DFT results

* Ra₂Sn (Fm-3m), (111) face, 14.7 Å thick film: HSE06 ionization potential (IP) 2.20 eV
* Ta₃MoAsP₃ (Amm2): MGGAC density of states within about 0.4 eV of the Fermi energy 0.323 states/eV per atom
* tritin tetraoxide (P2₁/c), Sn-site Se (6-fold site), on 1 of 12 sublattice sites: r2SCAN+rVV10 ΔE_sub 5.31 eV
* YNi₁₁Si (C2/m), neutral Ni vacancy defect (next to 8 Ni and 2 Si), 26-atom supercell: r²SCAN density of states within about 0.4 eV of the Fermi energy 0.968 states/eV per atom, near-EF spin polarization -54.97 %, M_tot per cell 10.13 μ_B, maximum local spin moment 0.683 μ_B
* RhPtGe (F-43m), neutral Rh on the Ge site, 24-atom simulation cell, with respect to the elemental phases: HSE06 (remark: doubtful: it includes the strain energy of another functional's geometry) E_form 4.12 eV
* V₃CrRh₂₀ (Fmm2): GAM (remark: doubtful: it includes the strain energy of another functional's geometry) enthalpy of formation -0.14 eV per atom
* CaRu2Ga3 (Cmcm), Co substituting for Ru, 1 in 8: r²SCAN ΔE_sub 0.40 eV
* Pt₂GaSi (P2₁/m), (001) face, 12.5 Å thick film: LDA electron work function 4.33 eV
* LiScRhSb (F-43m), Rh-site Ru, on 1 of 8 sublattice sites: vdW-DF-cx theoretical max. energy gap near EF 0.947 eV, theoretical HOMO-LUMO energy gap ΔEHL 0.000 eV
* LaGe₃ (R-3m), Ge-site Si (12-fold site), 2.78% Si substitution: r²SCAN average bond length at the dopant site (12 nearest neighbors) 3.087 Å, ΔV/V (per-atom volumes) -0.168 %
* In10Sn4Bi (I4/m): PBEsol enthalpy of formation 0.07 eV per atom
* inverse Heusler Mn₂CoGa, Co-site Al, on 1 of 8 sublattice sites: PBEsol+DMFT max. long-lived d moment (PM state) 2.648 μ_B, largest instantaneous d-electron local moment 3.028 μ_B